Calculated properties

Mg2Cd2BeSe5 in Imm2
functional: HSE
computed band-gap energy: 2.41 eV

cubic double perovskite Sr₂MnTeO₆
functional: HSE
remark: not the ground state
computed band-gap energy: 2.16 eV

SnSi₄Ge₂C₃ in Cm
functional: HSE
computed band-gap energy: 0.00 eV

Li₂NaTaS₄ in P-42m, +4.5% biaxial strain in the (001) plane, other dimensions held
functional: HSE
computed band-gap energy: 4.20 eV

InGaAl₂P₄ in Pmm2
functional: MS1
computed band-gap energy: 1.98 eV

YAgSe₂ in P2/m
functional: HSE
computed band-gap energy: 2.45 eV

Si₃Ge₂Sn in I-4m2
functional: TM
remark: doubtful: the gap is so narrow that the bands may be crossed or inverted
computed band-gap energy: 0.14 eV

Rb₂Na₂SeTe in P4mm
functional: HSE
computed band-gap energy: 2.71 eV

Rb₃SeO₄F in P-43m
functional: HSE
computed band-gap energy: 5.98 eV

HfWMo₂S₈ in C2
functional: HSE
computed band-gap energy: 0.17 eV

ScCa₂BiO₆ in R3
functional: HSE
computed band-gap energy: 3.88 eV

LaAgO₃ in Ama2
functional: HSE
computed band-gap energy: 2.84 eV

CaZnBr₂ in R-3m, on the lattice of CaHgBr2
functional: MS-PBEl
remark: doubtful: it relaxed to a cell whose proportions differ from the given one's by over 8%
computed band-gap energy: 3.00 eV

Ba₄N₂HBr in R-3m, +1.5% biaxial strain in the (0001) plane, other dimensions held
functional: r²SCANh+SOC
computed band-gap energy: 1.96 eV

Ga₄Bi₂AsSb in P3m1
functional: r²SCAN
computed band-gap energy: 0.00 eV

Sc₃SbSe₂ in Immm, at 0.5 GPa
functional: HSE
computed band-gap energy: 0.00 eV

InGaAsBi in I212121, on the lattice of InGaAsSb
functional: MS1
computed band-gap energy: 0.00 eV

ScCu2NiB in P4/mmm
functional: HSEsol
computed band-gap energy: 0.00 eV

La2Cu in R-3m
functional: HSEsol
computed band-gap energy: 0.00 eV

Sn₃SiO₈ in Cmmm, on the lattice of Sn3GeO8
functional: r²SCAN
computed band-gap energy: 1.65 eV

In3GaTeSe2S in Cm
functional: DD-PBE0
computed band-gap energy: 1.11 eV

MgLu2CoO6 in R-3
functional: HSE
computed band-gap energy: 2.70 eV

ScTiN in P-6m2
functional: HSE
computed band-gap energy: 0.00 eV

SnHfO3 in R3m
functional: M11
computed band-gap energy: 9.00 eV

NaTlTe₂ in P-4m2, on the lattice of NaInTe2
functional: HSE12s
computed band-gap energy: 0.77 eV

PbCdSn₂Te₄ in P2/m
functional: LAK
computed band-gap energy: 0.00 eV

Li₂AlRhO₄ in P2/m
functional: LDA+U
computed band-gap energy: 1.44 eV

Ge₃Si in P3m1
functional: GW (G0W0 from HSE06)
computed band-gap energy: 0.96 eV

Mg₂Zn₃SSe₄ in R3m, +0.8% biaxial strain in the (10-10) plane
functional: LDA+U
computed band-gap energy: 1.47 eV

KBaSeBr in P4/mmm, on the lattice of KBaSeCl
functional: rSCAN
computed band-gap energy: 2.59 eV

GaAl₃Sb₄ in Amm2
functional: LDA (VWN)
computed band-gap energy: 0.37 eV

Hf₂Zr₂N₃ in I4/mmm, on the lattice of Hf2Nb2N3
functional: HSE
computed band-gap energy: 0.00 eV